- CH3CHCH2 adsorbed on Al/Rh-terminated RhAl(110) precovered with 5.9 Al(CH3) per nm², 1.01 nm² cell: optB88-vdW//rev-vdW-DF2 (remark: the same calculation in rev-vdW-DF2 missed its lab check on clean surfaces; it binds differently on the clean surface) ΔΔE_ads vs. clean surface (positive = weaker binding) 0.70 eV
- CH2OH adsorbed on the (0001) surface of Ru precovered with 3.1 Me-amd per nm², 1.59 nm² cell, Me-amd: N,N'-dimethylacetamidinate: rev-vdW-DF2 (remark: this method missed its lab check on clean surfaces; the clean surface's cell may differ in width) ΔΔE_ads vs. clean surface (positive = weaker binding) 0.47 eV
- SiH3N(CH3)2 adsorbed on Ru/Si-terminated CsCl-type RuSi(110) precovered with 12.3 O per nm², 0.97 nm² cell: optB88-vdW//rev-vdW-DF2 (remark: the same calculation in rev-vdW-DF2 missed its lab check on clean surfaces; the surface itself rearranges; the layer rearranges into a lower form than its reference; an adsorbed state may be short-lived; it may split as it lands; the search may have missed a lower arrangement of the layer; may include a further rebuilding of the surface; it binds differently on the clean surface) ΔΔE_ads vs. clean surface (positive = weaker binding) 1.34 eV
- SiH2I2/NiSi(111) (Ni/Si termination, Cp precoverage 1.9 nm⁻²), 1.54 nm² cell: RPBE//rev-vdW-DF2 (remark: the same calculation in rev-vdW-DF2 missed its lab check on clean surfaces; an adsorbed state may be short-lived; the clean surface's cell may differ in width; it binds differently on the clean surface) ΔΔE_ads vs. clean surface (positive = weaker binding) -0.05 eV
- adsorbed CH3CHOH on a molybdenum (110) surface already covered with 1.7 ethylbenzene molecules per square nanometer, 1.75 nm² cell, PhEt: ethylbenzene: r2SCAN+rVV10//rev-vdW-DF2 (remark: the same calculation in rev-vdW-DF2 missed its lab check on clean surfaces; the search may have missed a lower arrangement of the layer; the clean surface's cell may differ in width) ΔΔE_ads vs. clean surface (positive = weaker binding) 0.25 eV
- atomic Cl adsorbed on Co/Si-terminated CoSi(100) precovered with 1.3 iPr-amd per nm², 1.56 nm² cell, iPr-amd: N,N'-diisopropylacetamidinate: optB88-vdW//rev-vdW-DF2 (remark: the same calculation in rev-vdW-DF2 missed its lab check on clean surfaces; the clean surface's cell may differ in width) ΔΔE_ads vs. clean surface (positive = weaker binding) -0.12 eV
- AlH3(N(CH3)3) adsorbed on Al/Sc-terminated Al3Sc(111) precovered with 3.0 (Cp) per nm², 2.03 nm² cell: optB88-vdW//rev-vdW-DF2 (remark: the same calculation in rev-vdW-DF2 missed its lab check on clean surfaces; the surface itself rearranges; an adsorbed state may be short-lived; it may split as it lands; may include a further rebuilding of the surface; the clean surface's cell may differ in width) ΔΔE_ads vs. clean surface (positive = weaker binding) 0.10 eV
- Al(C2H5)3 adsorbed on Al-terminated θ-CuAl2(001) precovered with 3.3 (Cp) per nm², 1.83 nm² cell: rev-vdW-DF2 (remark: this method missed its lab check on clean surfaces; the clean surface's cell may differ in width; it binds differently on the clean surface) ΔΔE_ads vs. clean surface (positive = weaker binding) 0.21 eV
- Cl adatom on Si-terminated tetragonal MoSi2(112) at a (CH3)3CN precoverage of 2.4 nm⁻², 1.65 nm² cell: r2SCAN+rVV10//rev-vdW-DF2 (remark: the same calculation in rev-vdW-DF2 missed its lab check on clean surfaces; the clean surface's cell may differ in width) ΔΔE_ads vs. clean surface (positive = weaker binding) 0.04 eV
- MoO2Br on Si-precovered (17.7 nm⁻²), Si-terminated Mo3Si(110), 1.35 nm² cell: r2SCAN+rVV10//rev-vdW-DF2 (remark: the same calculation in rev-vdW-DF2 missed its lab check on clean surfaces; the surface itself rearranges; the search may have missed a lower arrangement of the layer; the clean surface was searched harder than the layer) ΔΔE_ads vs. clean surface (positive = weaker binding) 0.40 eV
- O3 adsorbed on Ir(211) precovered with 9.1 O per nm², 1.09 nm² cell: rev-vdW-DF2 (remark: this method missed its lab check on clean surfaces; the layer rearranges into a higher form than its reference, and a lower one may exist; an adsorbed state may be short-lived; it may split as it lands; a stray imaginary mode, so a lower structure may lie near; the layer has a lower arrangement that the search missed; the search may have missed a lower arrangement of the layer) ΔΔE_ads vs. clean surface (positive = weaker binding) 2.40 eV
- SiCl4 on the Si-terminated IrSi(011) surface (axes b < a < c) with a precoverage of 19.1 Ir per nm², 1.57 nm² cell: r2SCAN+rVV10//rev-vdW-DF2 (remark: the same calculation in rev-vdW-DF2 missed its lab check on clean surfaces; the surface itself rearranges; it binds differently on the clean surface) ΔΔE_ads vs. clean surface (positive = weaker binding) -0.30 eV
- atomic O adsorbed on Rh(211) precovered with 7.9 O per nm², 1.78 nm² cell: optB88-vdW//rev-vdW-DF2 (remark: the same calculation in rev-vdW-DF2 missed its lab check on clean surfaces; the layer rearranges into a higher form than its reference, and a lower one may exist; the clean surface's cell may differ in width) ΔΔE_ads vs. clean surface (positive = weaker binding) 0.83 eV
- SiH2I* on Cl-precovered Ni-terminated δ-Ni2Si(100) (cell axes ordered b < a < c, 5.7 Cl per nm²), 1.05 nm² cell: optB88-vdW//rev-vdW-DF2 (remark: the same calculation in rev-vdW-DF2 missed its lab check on clean surfaces; a pose with a barely broken bond is lower; an adsorbed state may be short-lived) ΔΔE_ads vs. clean surface (positive = weaker binding) 0.35 eV
- SiH2CH3 adsorbed at 1.3 iPr-amd nm⁻² precoverage on the Si-terminated CoSi2(111) surface, 1.49 nm² cell, iPr-amd: N,N'-diisopropylacetamidinate: RPBE//rev-vdW-DF2 (remark: the same calculation in rev-vdW-DF2 missed its lab check on clean surfaces; the clean surface's cell may differ in width) ΔΔE_ads vs. clean surface (positive = weaker binding) 0.93 eV
- AlH(CH3) adsorbed on the Al-terminated Al3Ti(110) surface pre-covered by 10.0 Cl nm⁻², 1.4 nm² cell: rev-vdW-DF2 (remark: this method missed its lab check on clean surfaces; the surface itself rearranges; the layer rearranges into a lower form than its reference; an adsorbed state may be short-lived; may include a further rebuilding of the surface; it binds differently on the clean surface) ΔΔE_ads vs. clean surface (positive = weaker binding) 0.36 eV
- Al(CH3)3 adsorbed on Al/Ir-terminated IrAl(110) precovered with 7.8 CH3 per nm², 1.02 nm² cell: optB88-vdW//rev-vdW-DF2 (remark: the same calculation in rev-vdW-DF2 missed its lab check on clean surfaces; an adsorbed state may be short-lived; a bond is so stretched that an adsorbate may be little more than its pieces; it binds differently on the clean surface) ΔΔE_ads vs. clean surface (positive = weaker binding) 1.13 eV
- Pt(CH3)2(CO)2 on the Si-terminated PtSi(011) surface (axes b < a < c) with a precoverage of 5.7 I per nm², 1.58 nm² cell: RPBE//rev-vdW-DF2 (remark: the same calculation in rev-vdW-DF2 missed its lab check on clean surfaces; the surface itself rearranges; it may split as it lands; it binds differently on the clean surface) ΔΔE_ads vs. clean surface (positive = weaker binding) 0.48 eV
- Ti(CH3)Cl3* on Si-terminated C54-TiSi2(111) precovered by I* at 5.9 nm⁻², 1.36 nm² cell: rev-vdW-DF2 (remark: this method missed its lab check on clean surfaces; an adsorbed state may be short-lived; the layer has a lower arrangement that the search missed; it binds differently on the clean surface) ΔΔE_ads vs. clean surface (positive = weaker binding) 0.64 eV
- H2 adsorbed on Si-terminated MnP-type RhSi(011) (axes b < a < c) precovered with 8.8 Cl per nm², 1.58 nm² cell: optB88-vdW//rev-vdW-DF2 (remark: the same calculation in rev-vdW-DF2 missed its lab check on clean surfaces; it binds differently on the clean surface) ΔΔE_ads vs. clean surface (positive = weaker binding) -0.02 eV
- Ru(tmm)(CO)3 adsorbed on Al-terminated RuAl(100) precovered with 1.9 tmm per nm², 1.61 nm² cell, tmm: trimethylenemethane: optB88-vdW//rev-vdW-DF2 (remark: the same calculation in rev-vdW-DF2 missed its lab check on clean surfaces; it binds differently on the clean surface) ΔΔE_ads vs. clean surface (positive = weaker binding) 0.02 eV
- SiH3SiHSiH3 adsorbed on the Si-terminated TaSi2(10-12) surface pre-covered by 6.5 I nm⁻², 1.53 nm² cell: optB88-vdW//rev-vdW-DF2 (remark: the same calculation in rev-vdW-DF2 missed its lab check on clean surfaces; the surface itself rearranges; the layer rearranges into a higher form than its reference, and a lower one may exist; an adsorbate has partly split; an adsorbed state may be short-lived; the search may have missed a lower arrangement of the layer) ΔΔE_ads vs. clean surface (positive = weaker binding) 2.02 eV
- AlH(CH3) adsorbed at Al/Ni-terminated NiAl(110) with 2.4 nm⁻² of pre-adsorbed dmap, 1.64 nm² cell, dmap: 1-dimethylamino-2-propoxide: r2SCAN+rVV10//rev-vdW-DF2 (remark: the same calculation in rev-vdW-DF2 missed its lab check on clean surfaces; the layer has a lower arrangement that the search missed; the clean surface's cell may differ in width) ΔΔE_ads vs. clean surface (positive = weaker binding) -0.55 eV
- AlCl3 adsorbed on Al/Co-terminated CoAl(110) precovered with 6.6 CO per nm², 0.91 nm² cell: RPBE//rev-vdW-DF2 (remark: the same calculation in rev-vdW-DF2 missed its lab check on clean surfaces; the layer rearranges into a higher form than its reference, and a lower one may exist; an adsorbed state may be short-lived; it may split as it lands) ΔΔE_ads vs. clean surface (positive = weaker binding) 1.39 eV